Computed values

We ran PBEsol ΔSCF on r²SCAN+rVV10 geometries on an N atom (in C10H24N3W; bonded to C and W, and to Al of the surface) of reacted W(NtBu)2(NMe2)2 (split into C10H24N3W (on Al and N) and C2H6N (on Al)) on bare (10-10) face of AlN (at a coverage of 0.59/nm²) (remark: not checked against measurements; other products may be lower) and found that its core-level N 1s binding-energy shift (relative to N bonded to C and W in gaseous W(NtBu)2(NMe2)2) is 0.48 eV.
When polar o-Hf0.5Zr0.5O2 co-doped with cation-site Y (3.12%) and anion-site F (1.56%) (zero pressure, single Zr16Hf15YO63F SQS realization, uniform (no nucleation or domain walls) switching via Pbcm with through-plane O displacement past the cations) is calculated with LDA (remark: the same calculation in r2SCAN+rVV10 missed its lab check; real films switch at far lower fields), the intrinsic switching field from the maximum slope of the energy path, forward is 16.1 MV/cm and the ideal coercive field from the steepest point of the switching energy profile, backward is 16.1 MV/cm.
We ran optB88-vdW//rev-vdW-DF2 on SiCl4 on nickel-terminated δ-Ni2Si(100) (axes b < a < c) with a pre-existing SiCl coverage of 3.8 per nm² (supercell area of 1.05 nm²) (remark: the same calculation in rev-vdW-DF2 missed its lab check on clean surfaces) and found that its surface binding energy of the adsorbate, Eb (negative if bound) is -1.05 eV and its adsorption energy difference from the bare surface (positive if weaker) is -0.06 eV.
We ran HSE06 ΔSCF on r²SCAN geometries on Hf on Y's site next to a vacancy of Y in cubic Y2O3 (space group Ia-3) (charge -2, on the Y site with 6 O at 2.28 Å and the Y site with 6 O at 2.25 to 2.33 Å, atom: O with 3 Y at 2.13 to 2.24 Å, 2.6 Å from the defect) (remark: such values missed their lab check) and found that its O 1s binding energy shift with respect to the pristine bulk is -1.32 eV.
When cubic ScN (space group Fm-3m, no. 225) (under (110)[1-10] shear, all other stress components relaxed) is calculated with r²SCAN (remark: past the first instability in r2SCAN), the energy increase ΔE relative to the unsheared crystal at 7% shear strain is 25.8 meV atom⁻¹, the energy increase ΔE relative to the unsheared crystal at 10.5% shear strain is 56.2 meV atom⁻¹, the energy increase ΔE relative to the unsheared crystal at 14% shear strain is 96.0 meV atom⁻¹, the energy increase ΔE relative to the unsheared crystal at 17.5% shear strain is 142.7 meV atom⁻¹, the energy increase ΔE relative to the unsheared crystal at 21% shear strain is 194.1 meV atom⁻¹ and the energy increase ΔE relative to the unsheared crystal at 24.5% shear strain is 248.3 meV atom⁻¹.
When the dissociative attachment process e + SbH2(NiPr2) → H⁻ + SbH(NiPr2) in the gas phase is calculated with B2GP-PLYP-D3(BJ)//ωB97X-D3(BJ) (remark: not checked against measurements), the thermochemical threshold at 0 K is 1.99 eV.
When NH3* dissociating to NH2* + H* on Al/Cu-terminated η2-CuAl(001) (b < c < a) is calculated with harmonic transition-state theory on r²SCAN+rVV10//rev-vdW-DF2 (remark: the same calculation in rev-vdW-DF2 missed its lab check on barriers), the log10 of the forward rate constant in s⁻¹ at 200 °C is 1.9, the log10 of the forward rate constant in s⁻¹ at 300 °C is 3.7, the log10 of the forward rate constant in s⁻¹ at 400 °C is 5.1, the log10 of the reverse rate coefficient in s⁻¹ per surface site at 300 °C, for unit coverages of the reacting species is 1.5 and the log10 of the reactive uptake coefficient per gas-surface collision at T = 300 °C is -1.6.
We ran DD-PBE0 on r²SCAN geometries on an extra Sc atom in porous organosilicate glass (SiCOH) with two methyl groups to three Si (mean over cells' lowest sites) (remark: not checked against measurements; the glass is a bond-switching model) and found that its (2+/+) thermodynamic transition level above the valence band edge is 4.89 eV and its (+/0) thermodynamic transition level above the valence band edge is 7.70 eV.
We ran optB88-vdW//rev-vdW-DF2 on an atomic H adsorbate on the Si termination of NiSi2(111) after preadsorption of CH3 to a surface density of 3.5 per nm² (supercell area of 1.15 nm²) (remark: the same calculation in rev-vdW-DF2 missed its lab check on clean surfaces) and found that its reaction energy of formation from gaseous H2 is -0.27 eV and its adsorption energy difference from the bare surface (positive if weaker) is 0.03 eV.
When In_Hf–F_O in m-HfO2 (charge -2, on the O site with 3 Hf at 2.04 to 2.14 Å, atom: Hf with 6 O at 2.00 to 2.33 Å and 1 F at 2.33 Å, 2.2 Å from the defect) is calculated with HSE06 ΔSCF on r²SCAN geometries (remark: such values missed their lab check, which had only other elements; the frozen core may make Hf's shifts 10 to 20% too large), the Hf 4f binding energy shift with respect to the pristine bulk is -0.53 eV.
When polar orthorhombic (Pca21) Hf0.75Zr0.25O2 with Ge on 3.12% of the cation sites (stress-free, one quasi-random Hf23Zr8GeO64 cell, uniform polarization reversal through the tetragonal structure) is calculated with r²SCAN+rVV10 (remark: this method missed its lab check; real films switch at far lower fields), the intrinsic switching field from the maximum slope of the energy path, forward is 13.2 MV/cm and the ideal coercive field from the steepest point of the switching energy profile, backward is 12.5 MV/cm.
When a Zn atom (neighbours O at 1.89, 2.09 and 2.11 Å; H at 1.67 Å; nearest metal Ga at 2.70 Å; 1.67 Å from the defect) at an O vacancy holding one H (charge -1; as H on metal; the missing O was bonded to 2 Ga and 1 Zn; nearest metals Ga at 1.4 Å, Ga at 1.8 Å, Zn at 2.8 Å, Ga at 3.2 Å and Ga at 3.3 Å) in amorphous Ga-Zn oxide (Ga:Zn = 5:1) is calculated with HSE06 on r²SCAN geometries (remark: such values missed their lab check; a learned potential made the glass; metals trap two of the electrons), the ⁶⁷Zn quadrupolar coupling constant C_Q is -27.8 MHz and the ηQ is 0.24.
We ran DD-PBE0 on HSE06 geometries on V_Si–Te_Si in diamond cubic Si (space group Fd-3m, no. 227) (charge 0, spin 1, about C3v symmetry, nucleus: Si with 4 Si at 2.36 to 2.37 Å, 3.97 Å from the atom with the most spin, mean of 6 alike) (remark: the ground state is unsure; the isotropic part lacks core polarization) and found that its ²⁹Si a_iso is -10.4 MHz and its anisotropic part b of the silicon-29 hyperfine interaction (where A∥ = a + 2b) is -2.08 MHz.
We ran PBE0-D3(BJ)/SMD//B3LYP-D4 on rupture of the B-O bond in the BSG cluster model BF2-OSi(OH)3 by HF with HCl (aq) (1 M pre-complexed etchant, +3 explicit H2O, associative route, alternative to the lowest route found) (remark: this method missed its lab check; rough, as a constrained structure stands in for a saddle) and found that its free energy of activation ΔG_act (25 °C, max. rise from reactants or any prior minimum) is 73.1 kJ/mol.
When Ni_Sb in rhombohedral Sb2Te3 (optimal growth conditions for doping, Ni at -0.52 eV and Sb at -0.17 eV on a chemical-potential scale where the pure elements are 0) is calculated with r²SCAN+rVV10 with HSE06 band edges (remark: an unsure finite-size correction; not checked against measurements), the defect formation energy ΔHD,q (q = -1, EF = EV) is 0.88 eV, the defect formation energy ΔHD,q (q = -2, EF = EV) is 1.37 eV, the defect formation energy ΔHD,q (q = -3, EF = EV) is 1.72 eV and the midgap formation energy is 0.66 eV.
We ran HSE06 ΔSCF on r²SCAN+rVV10 geometries on a Si atom (in Cl2Si; bonded to 2 Cl, and to 3 O of the surface) of the adsorbed product of the step SiCl3* → SiCl2* + Cl* (earlier: Si2Cl6 dissociates at its bond to SiCl3; SiCl3 = trichlorosilyl) on bare α-Al2O3(0001) (coverage 0.73 per nm²) (remark: not checked against measurements; the product may have lower forms; less sure, as electrons probably drifted into a level that the hole pulls down) and found that its ΔBE(Si 2p3/2) vs. Si bonded to 3 Cl and Si in Si2Cl6(g) is -0.24 eV.
We ran r²SCAN+rVV10 on a wurtzite-phase Zn0.67Mg0.33O (0001) layer between two grounded Zr-terminated ZrB2 (0001) contacts (8 cation layers, chemically ordered alloy with zigzag chains of the minority cation, AlB2-structured ZrB2 strained to fit the film, single ferroelectric domain) (remark: not checked against measurements) and found that its average out-of-plane polar cation–anion displacement in the bulk is 0.61 Å.
When Hg_C in cubic diamond (C) (charge +1, spin 3/2, about Td symmetry, nucleus: C with 4 C at 1.52 to 1.55 Å, 2.27 Å from the atom with the most spin, mean of 12 alike) is calculated with r²SCAN on HSE06 geometries (remark: in a test radical the isotropic part was over 25% off the all-electron value), the ¹³C isotropic hyperfine parameter a_iso is 11.6 MHz and the axial component b of the carbon-13 hyperfine tensor (A∥ = a + 2b) is 1.77 MHz.
When O at the Σ3 (112)[1-10] symmetric tilt grain boundary in fcc Ir (interstitial, 5.52 solute atoms per nm²) is calculated with LAK + Landauer transport (remark: the same calculation in r2SCAN missed its lab check on pure metals' clean boundaries; may not be converged), the ΔγGB (specific resistance change from the clean GB) is 0.124 fΩ m², the areal resistance is 0.727 fΩ m², the average electron reflection coefficient is 58.9 % and the specific Landauer conductance (per unit area) is 0.8096 ×10¹⁵ S/m².
We ran HSE on Mg on Si's site next to a vacancy of C in 4H-SiC (space group P63mc) (in its lowest form at each charge) (remark: not checked against measurements) and found that its lowest of the three principal elastic dipole components, charge +1, Fermi level pinned to the VBM (positive = lattice dilation) is 2.0 eV, its middle principal elastic dipole moment at charge +1, Fermi level at VBM (sign convention: positive expands the crystal) is 6.6 eV and its elastic dipole tensor, max. principal value (q = +1, EF at VBM, > 0 for expansion) is 9.4 eV.
We ran ωB97X-D3(BJ) on the pre-reaction complex for the gas-phase abstraction reaction WO2Cl2 + SiCl3 → WO2Cl + SiCl4 (spin doublet) and found that its r_W–Cl (bond cleaved in the reaction) is 2.25 Å, its MBO(W–Cl) for the bond broken during the reaction is 1.12, its r_Si–Cl (bond formed during the reaction) is 4.28 Å and its MBO of the Si–Cl bond that forms in the reaction is 0.00.
We ran harmonic transition-state theory on rev-vdW-DF2 on the reaction Rh(EtCp)(cod)* + O* → Rh(cyclo[CH2CH2CHCHCH2CHCHCH])(EtCp)* + OH* on Rh(111) (cod: 1,5-cyclooctadiene) (remark: this method missed its lab check on barriers; an adsorbate's ring lies on the surface, and has nearly left its metal) and found that its log10 of the reverse rate coefficient in s⁻¹ per surface site at 300 °C, for unit coverages of the reacting species is -10.5.
We ran rev-vdW-DF2//r²SCAN+rVV10 on the reaction Ga(C2H5)3(g) + NH2* → NH(Ga(C2H5)2)* + C2H6(g) (exchange with a surface group; the two bonds swap partners) at a surface In atom on InN (10-10) surface, otherwise clean (neighbouring N capped by H, 1.61 nm² simulation cell) (remark: not checked against measurements; a higher saddle may lie on the way; other bonds change too; the surface rearranged as it relaxed) and found that its activation barrier from an intermediate is 2.58 eV, its ETS relative to separated reactants is 0.15 eV, its reverse barrier height with respect to an intermediate is 1.71 eV and its overall energy barrier including desorption (largest rise from any state to a later one) is 2.58 eV.
When crystalline germanium (Fd-3m) with 3.4×10²⁰ cm⁻³ of zinc impurities occupying 0.781% of the lattice sites (periodically doped with neutral impurities, r2SCAN cell parameters from before doping, excluding SOC, CB edge read at the L point) is calculated with r²SCAN (remark: not checked against measurements), the dopant-induced shift of the lowest CBM sublevel is 0.030 eV, the Bloch spectral weight of the lowest-lying level of the split CB edge is 74 %, the ΔE of the second-lowest split CBM level (doped minus undoped) is 0.094 eV and the Bloch spectral weight of the next-to-lowest level of the split CB edge is 19 %.